## Bi4SOSe2Cl4 (space group Cm, No. 8), uniaxially strained by +1.5% along [001]
DD-RSH-CAM results
computed smallest direct gap: 2.561 eV

## rubidium silver niobium oxide (Rb<sub>2</sub>AgNbO<sub>4</sub>) (space group No. 121)
r2SCAN meta-GGA results
computed smallest direct gap: 2.485 eV

## ordered Ge<sub>0.125</sub>Si<sub>0.875</sub> (space group No. 115)
PBEsol0 results
computed smallest direct gap: 1.889 eV

## Ge<sub>2</sub>Si (space group No. 119), [001], [110] shear strain component = +1.5%
AK13 results
computed smallest direct gap: 1.317 eV

## calcium aluminum arsenide (CaAl<sub>2</sub>As<sub>2</sub>) (space group No. 166), keeping the CaIn<sub>2</sub>As<sub>2</sub> lattice
DFT (PBEsol) results
remark: doubtful: the gap is so narrow that the bands may be crossed or inverted
computed smallest direct gap: 0.061 eV

## In2GaP3 (space group P3m1), -1.5% biaxial strain in the (0001) plane
DD-RSH-CAM results
computed smallest direct gap: 1.366 eV

## Y<sub>2</sub>OS<sub>2</sub> (space group No. 36)
HSE06+D3(BJ) results
computed smallest direct gap: 3.461 eV
shear modulus (Hill average): 50.62 GPa
Young's modulus (Hill average): 130.7 GPa
Poisson's ratio (Hill average): 0.291
longitudinal speed of sound in a polycrystal: 6.125 km/s
transverse speed of sound in a polycrystal: 3.327 km/s

## double perovskite Sr<sub>2</sub>AlTaO<sub>6</sub> (space group No. 225)
HSEsol results
computed smallest direct gap: 5.080 eV